{"compound": "amorphous InGaZnO4 with a low mass density of 4.75 g cm⁻³", "system": "O atom (neighbours Ga at 1.85 Å (which has 4 O), Zn at 1.89 Å (3 O), In at 2.27 Å (4 O); 3.57 Å from the defect) at an O vacancy holding one H (charge 0; as H on metal; the missing O was bonded to 2 In and 1 Ga; nearest metals Ga at 1.7 Å, In at 2.7 Å, Zn at 3.3 Å, Ga at 3.3 Å and In at 3.4 Å)", "method": "HSE06 on r²SCAN geometries", "remark": "not checked against measurements; a learned potential made the glass", "isotropic ¹⁷O hyperfine coupling [MHz]": -68.9, "principal ¹⁷O hyperfine value (smallest in size) [MHz]": -57.3, "principal ¹⁷O hyperfine value (middle in size) [MHz]": -57.7, "principal ¹⁷O hyperfine value (largest in size) [MHz]": -91.6}